Simulation summary

Cu1 Mn3 N1 in P-4m2, no. 115 by DFT-HSE06 -> magnetization M 0.00 μ_B/atom
Ag1 Ni1 P1 in F-43m, no. 216, on the lattice of CuNiP by DFT-r2SCAN -> magnetization M 0.00 μ_B/atom
Mn1 S4 Sn1 in P2/m, no. 10, +3% shear strain between [010] and [001] by rVV10 -> magnetization M 0.47 μ_B/atom
Au5 V1 in P2/m, no. 10, +1.5% biaxial strain in the (001) plane by optB88-vdW -> magnetization M 0.00 μ_B/atom
PbSc2RuO6 in R3, +2% biaxial strain in the (0001) plane by PBEsol+SOC -> magnetization M 0.20 μ_B/atom
Co2ZnSn in Fm-3m, +2.4% biaxial strain in the (110) plane by rMGGAC (remark: doubtful: the run may have ended in a false, metastable or unconverged electronic or spin state) -> magnetization M 0.42 μ_B/atom
F1 Gd1 Se1 in P4/nmm, no. 129, on the lattice of GdSF by DFT-r2SCAN -> magnetization M 2.33 μ_B/atom
Re3 S6 Te2 W1 in P3m1, no. 156 by DFT-PBEsol -> magnetization M 0.04 μ_B/atom